r2SCAN gives Mg7InCu2Ga2 (I212121) (far pair) a minimum distance between the two indium atoms of 5.200 Å. HSE06 gives BaV2F6 (P-31m) (remark: not the ground state) an atomic volume of 16.4 A^3/atom. TM gives the (110) In2AsSb surface (Pmc21) (7.7 Å film) an electron affinity (EA) of 3.86 eV. AM05 predicts that In-site Pt in cubic indium germanate (1 in 8) (remark: doubtful: it includes the strain energy of another functional's geometry) has a ΔE_sub of 4.25 eV. MACE-MPA-0 (machine-learned potential) gives La3ZnIn2 (P-3m1) a heat of formation of -0.45 eV/atom. PBEsol gives a (001) thin film of Mg2YNi (about 12 Å thick (on the ordered crystal's own axes), with In for the outermost Mg) a vacuum work function of 4.03 eV. HISS gives the (11-20) Zr2Pd3NiAl2 surface (P3m1) (4.2 Å film) a D(E) averaged from about 0.2 eV below to about 0.2 eV above E_F of 0.514 states/eV per atom. r2SCAN gives Sb-site Bi (4-fold site) in Ba3Mg2Cu2Sb4 (P-3m1) (1 in 16) a lattice parameter a of 4.686 Å, a length of lattice vector c of 17.76 Å, an average distance from the dopant site to its 4 nearest neighbors of 2.912 Å and a ΔV_atom/V_atom of 0.275 %. PBEsol predicts that the (101) TiNb2Ga4 surface (I4/mmm) (8.4 Å film) has a vacuum work function of 4.51 eV. HSE06 predicts that the (100) Ca3Ag2F8 surface (P2/m) (13.3 Å film) has an E_surf of 0.25 J m-2. EAM (force field) gives Co4Cu3PtNi6 (P1) a polycrystalline transverse sound velocity of 2.649 km/s and an elastic Debye temperature θ_D of 394.1 K. r2SCAN gives Al-site In in Sc2Pd3Al (P-3m1) (1 in 8) a lattice parameter a of 4.558 Å, a length of lattice vector c of 11.16 Å, an average distance from the dopant site to its 8 nearest neighbors of 2.877 Å and a ΔV_atom/V_atom of 0.757 %.